First-principles data

Within ωB97M-V//ωB97X-D3(BJ), gaseous TeMe(OtBu) (name: (tert-butoxo)(methyl)tellurium) is found to have a Te 5p character of the excess-electron orbital in the relaxed anion of 65 %, an O 2p character of the excess-electron orbital in the relaxed anion of 23 % and an RMS radius of the excess-electron orbital in the relaxed anion of 2.1 Å.